orthorhombic ordered Mg0.25Cd0.75Te (space group Pmm2)
functional: PET-MAD-S 1.6 (machine-learned potential)
heat of formation: -0.71 eV per atom

Ag2B (space group Immm)
functional: DFT (r2SCAN)
heat of formation: 0.82 eV per atom

monoclinic ordered Cd0.2Hg0.8S0.2Se0.2Te0.6 (space group Cm)
functional: PET-MAD-S 1.6+D3(BJ) (machine-learned potential)
heat of formation: -0.30 eV per atom

tetragonal BiAl2CuSe2 (space group I-4m2)
functional: DFT (PBEsol)
heat of formation: -0.28 eV per atom

rhombohedral AsSeCl (space group R3m)
functional: PBEsol+D3(BJ)
heat of formation: -0.43 eV per atom

tetragonal AlAgMgCaS4 (space group I-4)
functional: DFT (LDA)
remark: doubtful: it includes the strain energy of another functional's geometry
heat of formation: -1.28 eV per atom

tetragonal ordered Ga0.2Al0.8As (space group I-4m2)
functional: DFT (LDA)
heat of formation: -0.43 eV per atom

orthorhombic Hg2CdTe3 (space group Cmc21)
functional: r2SCAN+D3(BJ)-ATM
heat of formation: -0.29 eV per atom

orthorhombic ZnY2Si2 (space group Immm)
functional: DFT (PBEsol)
heat of formation: -0.70 eV per atom

orthorhombic CoMnLa2Si6 (space group Amm2)
functional: MACE-MPA-0 (machine-learned potential)
heat of formation: -0.61 eV per atom

hexagonal Ir2Te (space group P63/mmc)
functional: DFT (r2SCAN)
heat of formation: 0.33 eV per atom

Ba3P2O2Se6 (space group P-3m1)
functional: r2SCAN+rVV10
heat of formation: -1.71 eV per atom

RbIn2BiI6 (space group R3)
functional: optB86b-vdW
remark: doubtful: it includes the strain energy of another functional's geometry
heat of formation: -0.93 eV per atom

hexagonal AlNb4C2P (space group P-6m2)
functional: DFT (PBEsol)
heat of formation: -0.74 eV per atom

KTlTeSe4 (space group Cm)
functional: DFT (PBEsol)
heat of formation: -0.39 eV per atom

trigonal In2La3Ge (space group P-3m1)
functional: DFT (r2SCAN)
heat of formation: -0.68 eV per atom

In5AlAs6 (space group R3)
functional: DFT (r2SCAN)
heat of formation: -0.42 eV per atom

orthorhombic Ag2SrSiTe4 (space group I222)
functional: DFT (PBEsol)
heat of formation: -0.44 eV per atom

hexagonal tungsten disilicide
functional: DFT (r2SCAN)
heat of formation: -0.24 eV per atom
measured: WSi2 (MoSi2-type, C11b, I4/mmm): formation enthalpy -92 kJ/mol, or -0.318 eV/atom (298 K)

RhNiAl2 (space group Cm)
functional: hybrid DFT (HSE06)
remark: doubtful: it includes the strain energy of another functional's geometry
heat of formation: -0.90 eV per atom

tetragonal GaMg2CsSe4 (space group I-42m)
functional: TM
heat of formation: -0.99 eV per atom

WTa2S2Se4 (space group Cm)
functional: HSE06+D3(BJ)
heat of formation: -0.98 eV per atom

rhombohedral HfOHI (space group R-3m)
functional: DFT (LDA)
heat of formation: -1.99 eV per atom

tetragonal Ti2WTa2 (space group I4mm)
functional: mBEEF
remark: doubtful: it includes the strain energy of another functional's geometry
heat of formation: 0.08 eV per atom